Calculated properties

Within HSE, InSiS3 in R-3 is found to have a magnetic moment per atom of 0.00 μ_B/atom.
CdP4 in P21/c was studied in HSE06 with spin-orbit coupling where it matters, averaged at 300 K, over all directions, where its direction-averaged hole mass from HSE06 equals 0.26 m₀.
Within the study of doping limits (r2SCAN+rVV10, against HSE06's band edges), Sm<sub>2</sub>Se<sub>2</sub>S in Pnma, no. 62 is found to have a p-type doping limit above the VBM of 0.08 eV and an n-type Fermi-level limit below E<sub>C</sub> of -1.54 eV.
Sc2V3O8 in C2/m was studied in r²SCAN, where its density equals 4.37 g/cm3, its energy above the lowest-energy combination of other phases equals 7 meV/atom and its cohesive energy equals 6.57 eV/atom.
Within r²SCAN, CaNiAl2 in Cmcm is found to have a bulk modulus K of 64 GPa.
Within r2SCANh, Ca7HgMo8O32 in I-4 is found to have a density of 4.73 g/cm3 and an energy above the lowest-energy combination of other phases of 4 meV/atom.
NdCoSi2 in Cmcm was studied in r²SCAN, where its density equals 6.29 g/cm3, its energy above the lowest-energy combination of other phases equals -19 meV/atom and its total DOS at the Fermi energy equals 0.47 per eV per atom.
Ag2InTe3 in Imm2 was studied in r2SCAN+rVV10, where its cell volume per atom equals 32.3 Å³ per atom.